Simulation summary

Hf-Ni-Al compound Hf2NiAl3 in P63/mmc by r2SCAN meta-GGA → shear modulus 98 GPa, Young's modulus 236 GPa
BiNiO3 (bismuth nickel oxide) in P-1, (112) slab by r2SCAN+U+rVV10 → surface energy 1.13 J/m²
Ag16Ga7AlB8S32 in I-4 by r2SCANh → magnetic moment 0.00 μB per atom
Ta-Nb-Mo compound Ta5Nb5Mo2 in C2/m, (11-1) slab by r2SCAN meta-GGA → surface energy 2.77 J/m²
Sn7WO16 (tin tungsten oxide) in R-3 by r2SCAN meta-GGA → volume 11.1 Å³ per atom
PbInTe2 in R-3m, (10-11) surface by r2SCAN+rVV10 → work function 4.23 eV
Mg-Nb-Rh compound Mg5NbRh6 in P-3m1 by r2SCAN meta-GGA → theoretical band gap 0.00 eV
(NH4)8(TeBr5F)(TeBr6)3 in P4mm by HSE06+D3 → formation energy -0.58 eV per atom
LiSbO2 in C2/c by rev-vdW-DF2 → formation energy -1.67 eV per atom
TlSrVO4 in P212121 by r2SCAN meta-GGA → formation energy -2.59 eV per atom
In8BiAs7 (indium bismuth arsenide) in F-43m by HSE06 hybrid DFT → theoretical band gap 0.00 eV
Zr5Al3C (zirconium aluminum carbide) in P63/mcm, compare: mixture by BEEF-vdW → formation energy in BEEF-vdW -0.512 eV per atom, spread of the formation energy over BEEF-vdW's ensemble 0.056 eV per atom, spread of the energy above the mixture of its competing phases 17 meV per atom, share of the ensemble in which it lies below the mixture of its competing phases 0.00 %
GdTa3O9 in P21/m, (10-2) surface by HSE06, as a correction to r2SCAN+rVV10 → ionisation energy by HSE06 8.67 eV, electron affinity by HSE06 at the most stable face 3.75 eV
CsCl-type AgZn by r2SCAN meta-GGA → density 9.27 g/cm³, energy above competing phases 19 meV/atom, cohesive energy 2.19 eV/atom, states at Fermi level 0.24 per eV per atom
PrGaO3 in Pnma by DD-r2SCANH (remark: 4f levels left out) → theoretical band gap 6.52 eV
Y2MoO6 (yttrium molybdenum oxide) in C2/c, Ag in an interstitial position by r2SCAN, against HSE06's band edges → defect's donor level, below the conduction-band bottom 0.69 eV, defect's deepest level, from the nearer band edge 1.03 eV
CoAu2O5 (cobalt gold oxide) in C2 by r2SCAN meta-GGA → density 8.95 g/cm³, cohesive energy 3.54 eV/atom
Ba3SbN in Pnma by the study of doping limits (r2SCAN, against HSE06's band edges) → p-type doping limit above the valence-band top 0.76 eV
Hf4N3 in C2/m by r2SCAN meta-GGA → formation energy -1.65 eV per atom
NaCl-type YSb by r2SCAN meta-GGA → mean energy of a set of vacancies 2.95 eV
CuAlSiSe4 in I-4 by HSE06 hybrid DFT → formation energy -0.65 eV per atom
Heusler Co2FeGa by r2SCAN meta-GGA → mean energy of a set of vacancies 1.32 eV
Nb2CAs MAX phase, (0001) slab, slab: large by r2SCAN meta-GGA → adsorption energy of H by r2SCAN -0.97 eV
Pb4Sn11TaTe16 (lead tin tantalum telluride) in Cm by r2SCAN+rVV10 → largest atomic moment 1.63 μB, magnetisation 0.03 T, size of the spin polarisation at Fermi level 68 %, lead of parallel spins over the best other order 6 meV per magnetic atom